First-principles data

aluminum nitride (AlN), S_N-Zr_Al associate, charge 0, spin 1, about C3v symmetry, nucleus: N with 3 Al at 1.83 to 1.87 Å and 1 Zr at 2.12 Å, 2.12 Å from the atom with the most spin, mean of 3 alike / DFT-HSE06 / isotropic hyperfine parameter A_iso of ¹⁴N -1.16 MHz / ¹⁴N anisotropic hyperfine constant b (A∥ = a + 2b) 1.21 MHz / ¹⁴N quadrupole coupling constant e²qQ/h -0.96 MHz / quadrupolar asymmetry parameter ηQ 0.26 / Voronoi atomic spin population ρ 0.066 electrons / Ns↑ − Ns↓ in the atom's PAW sphere -0.001 electrons